DFT results

With DD-r²SCAN, we obtain for S on Ge's site next to Sn on Ge's site in diamond-cubic Ge [Fd-3m] (net spin 1 μB at charge +1 and 0 μB at charge 0) (remark: it has rearranged away from the named sites; one vibration describes it poorly; from an extrapolated curve; such values missed their lab check) a Huang–Rhys factor S for relaxation in charge state +1 from the geometry of charge state 0 of 42. Calculations on cyclo[CH(O)CHCHCHCHCH]* → cyclo[CCHCH(O)CHCHCH]* + H* on W(110) with optB88-vdW//rev-vdW-DF2 (remark: not checked against measurements) yield a ΔE of reaction with adsorbates at infinite separation of -0.44 eV. Calculations on Rh(100): SiH₂OC(CF₃)(CHC(CF₃)(O))* -> SiHOC(CF₃)(CHC(CF₃)(O))* + H* with harmonic transition-state theory on r²SCAN+rVV10//rev-vdW-DF2 (remark: the same calculation in rev-vdW-DF2 missed its lab check on barriers; the saddle is mainly another motion than the bond's breaking; further bonds break past the saddle) yield a log10 of the forward rate constant in s⁻¹ at 200 °C of 12.5, a log10 of the forward rate constant in s⁻¹ at 300 °C of 12.5, a log10 of the forward rate constant in s⁻¹ at 400 °C of 12.5 and a log10 of the reverse rate constant in s⁻¹ at 300 °C, per site at unit coverages of 2.0. With rev-vdW-DF2, we obtain for the ring opening of adsorbed cyclo[CH(CH₃)CH₂N(CH₃)₂SiO] to SiOCH(CH₂N(CH₃)₂)(CH₃)* on Ni(111) (remark: this method missed its lab check; the surface itself rearranges; further bonds break past the saddle) a barrier height from the adsorbed reactant to the transition state of 2.51 eV. Calculations on an ordered monolayer of the thiol C6H6S (R-SH → RS* + H*, R = phenyl, H* on a surface anion) on unfunctionalized MgO(100) (coverage 3.25 molecules nm⁻², 2 per surface cell) with rev-vdW-DF2 (remark: this kind of calculation missed its lab check; such changes were mostly too negative; protons moved, so the layer isn't quite the equation's product) yield a work function change upon coating (vacuum level shift, no band bending) of 0.54 eV. With r²SCAN+rVV10, we obtain for the reaction Si-H + NH3 → Si-NH2 + H2 of one molecule with one Si-H bond in hydrogenated amorphous silicon, with 10% H (modelled as H12Si108) (at one 1.5 Å bond picked as typical, with the attacked Si bonded to H at 1.50, Si at 2.35, Si at 2.36 and Si at 2.36 Å, and the leaving H to 1 Si) (remark: a learned potential made the glass; some cells of the glass have a lower form; the highest of 2 saddles) a ZPE correction to the TS energy (relative to the gas-phase molecule and the empty glass) of -0.05 eV. Calculations on an O atom (bonded to 1 In and 3 Zn; 3.92 Å from the defect) at interstitial H (charge -1; as H on metal; nearest metals Zn at 1.6 Å, Zn at 1.9 Å, Zn at 2.7 Å, Ga at 2.9 Å and Zn at 3.3 Å) in amorphous In-Ga-Zn oxide (In:Ga:Zn = 1:3:6) with HSE06 on r²SCAN geometries (remark: such values missed their lab check; a learned potential made the glass; usually not the lowest form at this charge; includes a lasting rearrangement of the glass) yield a ¹⁷O quadrupole coupling constant (C_Q) of 3.07 MHz. Calculations on the uncharged aqueous species [Mg(C₂H₃O₂)(OH)(H₂O)₄] (octahedral, singlet, ligand bound by 1 carboxyl O; ligand, in any protonation state: acetate) with B3LYP-D4/C-PCM with no outer waters yield a highest ν_harm of 3840 cm-1. Calculations on beryllium-doped cubic BN (space group F-43m), 6.25% B-site substitution, 5.3×10²¹ cm⁻³ (neutral dopants in a periodic supercell, undoped r2SCAN lattice parameters, without SOC) with TASK on r²SCAN geometries (remark: not checked against measurements) yield an E_V − E_F (undoped host with the same number of holes in jellium) of 0.516 eV. Calculations on the gas-phase ligand-exchange reaction Co(acac)2 + SiCl₄ → Co(acac)Cl + SiCl₃OC(CH₃)(CHC(CH₃)(O)) (acac: acetylacetonate) with transition-state theory with Eckart tunneling on r²SCAN-D4//ωB97X-D3(BJ) (remark: not checked against measurements) yield a log10 of the bimolecular rate constant in cm³/(molecule·s) at 100 °C (high-pressure limit) of -20.0, a log10 of the bimolecular rate constant in cm³/(molecule·s) at 200 °C (high-pressure limit) of -19.0, a log10 of the bimolecular rate constant in cm³/(molecule·s) at 300 °C (high-pressure limit) of -18.3 and a log10 of the bimolecular rate constant in cm³/(molecule·s) at 400 °C (high-pressure limit) of -17.8. Calculations on rock salt GaN with Be on 12.5% of the cation sites and Si on 12.5% of the cation sites (stress-free, one quasi-random Ga36Be6Si6N48 cell) with DFT-LDA (remark: not checked against measurements) yield a lattice constant a of 4.132 Å. Calculations on Y-substituted Pbca Hf₀.₅Zr₀.₅O₂ (antipolar orthorhombic), Y/(all cations) = 12.5%, compensating O vacancy site fraction = 3.12% (polar-phase (001) in-plane lattice, ε_∥ = +2%, this phase in its lowest-energy epitaxial orientation, single quasirandom Hf₁₄Zr₁₄Y₄O₆₂ supercell) with r2SCAN meta-GGA (remark: not checked against measurements) yield a pseudocubic lattice parameter, shortest axis of 5.013 Å, a median of the three pseudocubic lattice parameters of 5.192 Å and a largest pseudocubic lattice parameter of 5.378 Å.